First-principles data

Within r2SCAN meta-GGA, YPdPt4 (P-6m2, hexagonal) is found to have a N(E_F) including spin-orbit coupling of 0.70 per eV per atom.
Within HSE06 hybrid DFT, stannite Cu2HgGeS4 is found to have a calculated smallest direct gap of 1.09 eV, a calculated band gap including spin-orbit coupling of 1.08 eV and a calculated direct band gap with SOC of 1.08 eV. Experimentally, Cu2HgGeS4 (high-temperature orthorhombic, Pmn21) has a band gap of 1.6 eV.
Within r2SCAN meta-GGA, Sr2Mg12Ga7 (P-3, trigonal) is found to have a Bader partial charge averaged over Sr sites of 1.34 e, a Bader partial charge averaged over Mg sites of 1.40 e and a Bader partial charge averaged over Ga sites of -2.79 e.
TlCu2HfBr8 (P-1, triclinic) was studied in r2SCAN+rVV10, where its splitting between the top valence band and the next same-spin band equals 0.20 eV.
Within r2SCAN meta-GGA, Sr2La2MgTi3O12 (P1) is found to have an electron occupation of the 2p subshell per oxygen atom of 5.0 and an occupied O 2p band center relative to the valence band maximum of -2.02 eV.
Within r2SCAN meta-GGA, chalcopyrite TlCuS2 (I-42d, tetragonal) is found to have a shear modulus G of 23.3 GPa, a Young modulus of 62.4 GPa, a Poisson ratio of 0.34, a crystallographic density D_x of 6.19 g/cm3, an inverse volume compressibility of 64.3 GPa and a universal anisotropy of 1.2. Experiment gives it a density of 6.32 g/cm³ (chalcopyrite).
Sr2IrGa6 (P-3m1) was studied in r2SCAN meta-GGA, where its shortest Ir–Ga distance equals 2.59 Å and its shortest Sr–Ga distance equals 3.16 Å.
CoU2O6 (P321, trigonal) was studied in r2SCAN+U, where its V/N equals 13 A^3/atom.